Computed values

## α-Bi
PBE results
remark: doubtful
density of states within about 0.2 eV of the Fermi level: 0.056 states/eV per atom
energy relative to the Pm-3m structure: -56.20 meV/atom

## AgCuAl3 (space group R3m)
MACE-MPA-0 (machine-learned potential) results
lowest optical phonon at the zone centre (negative if imaginary): 67.28 cm⁻¹